{"compound": "C6Co3Lu2Sc", "space_group": "C2", "method": "r²SCAN", "mean distance from Sc to its 14 nearest neighbours [Å]": 2.678, "mean distance from Lu to its 14 nearest neighbours [Å]": 2.685}